First-principles data

When a (100)-oriented surface of YHfSb [P4/nmm] (8.5 Å thick) is calculated with HSE06, the computed band gap is 0.00 eV.

We ran BEEF-vdW on a neutral Ti vacancy (next to 1 Co, 5 Pt, 5 Si and 4 Ti) in Ti4CoPt3Si4 [Pm] (24-atom cell) and found that its D(E) averaged from about 0.4 eV below to about 0.4 eV above E<sub>F</sub> is 0.697 states/eV per atom.

We ran r2SCAN on yttrium substituting for hafnium in Hf<sub>3</sub>VC<sub>4</sub> [Pm-3m] (sublattice concentration 1/12) and found that its D(E) averaged from about 0.4 eV below to about 0.4 eV above E<sub>F</sub> is 0.313 states/eV per atom.

When ZrTeHI [R3m] is calculated with LDA, the elastic stiffness c33 is 41.76 GPa, the elastic stiffness c44 is 11.27 GPa and the Poisson's ratio from the Hill-averaged bulk and shear moduli is 0.235.

When Ca<sub>5</sub>N<sub>2</sub>SeS [Cm] is calculated with r2SCAN, the cell volume per atom is 21.3 Å³ per atom.

We ran HSE06 on FeCoPtNi [I-4m2] (remark: doubtful: the cells may be in different spin or electronic states, so their differences needn't come from the stated change) and found that its D(E) averaged from about 0.2 eV below to about 0.2 eV above E<sub>F</sub> is 0.314 states/eV per atom and its spin polarization near E<sub>F</sub> is -38.46 %.

We ran r2SCAN on the (001) surface of Ru2ZnO6 [P42/mnm] (9.1 Å film) and found that its computed band gap is 0.00 eV.

When WMoCrC3 [Amm2] is calculated with SevenNet-l3i5 (machine-learned potential), the bulk modulus is 376 GPa.

When aluminum substituting for zinc in ZnN<sub>6</sub> [P1] (sublattice concentration 1/4) is calculated with vdW-DF-cx (remark: doubtful: it includes the strain energy of another functional's geometry), the substitutional energy is -0.79 eV.

When a (11-20)-oriented surface of FeIr<sub>2</sub> [P-3m1] (5.3 Å thick) is calculated with PBEsol, the specific surface energy is 3.17 J/m².

When a neutral indium vacancy defect (site 2 of 7) in ordered In<sub>0.875</sub>Ga<sub>0.125</sub>P<sub>0.125</sub>As<sub>0.875</sub> [P1] (calculated in a cell of 32 atoms) is calculated with PBEsol, the computed E<sub>gap</sub> (HOMO-LUMO) is 0.000 eV.

We ran PBEsol on Hf2MoPd [P4/mmm] (remark: without LO-TO splitting) and found that its maximum zone-center phonon frequency (no LO-TO splitting) is 204 cm^-1.